Calculated properties

We ran DFT (PBEsol) on BiLu<sub>2</sub>O<sub>6</sub>Sb (R3) ((0001) biaxial strain, ε = +0.5%) and found that its unit-cell edge length a is 5.994 Å, its c lattice constant is 14.92 Å, its ρ is 8.332 g/cm^3, its mean NN distance is 2.111 Å, its shortest center-to-vertex distance in the Sb coordination polyhedron is 2.057 Å and its d<sub>max</sub> from Sb to its first coordination shell is 2.057 Å.
We ran DFT (PBEsol) on AlMn<sub>2</sub>Mo (Fm-3m) ((001) biaxial strain, ε = -4.5%) and found that its cell volume per atom is 12 Å³ per atom.